DFT results

r2SCAN predicts that BaRe₂O₈ in P31m, no. 157 (remark: without LO-TO splitting) has a highest zone-center phonon of 1024 cm-1.